Computed values

We ran MACE-MPA-0 (machine-learned potential) on the (010) surface plane of CdSb-type AsZn (11.0 Å thin film) and found that its surface energy is 0.50 J m-2.

When the (001) surface plane of orthorhombic CoFe intermetallic (Imma, no. 74) (16.1 Å thin film) is calculated with MEAM (force field), the surface energy is 2.46 J m-2.

We ran rVV10 on a nanosheet of monoclinic tin platinum selenide (SnPtSe4) (P2/m, no. 10) (layer count 1) and found that its E_f is -0.23 eV atom⁻¹.

When a sheet of SnMgTiTe4 is calculated with PBE, the N(E) within ~0.4 eV of E_F is 0.520 states/eV per atom, the spin polarisation in the vicinity of the Fermi level is 38.43 % and the maximum local spin moment is 0.485 μ_B.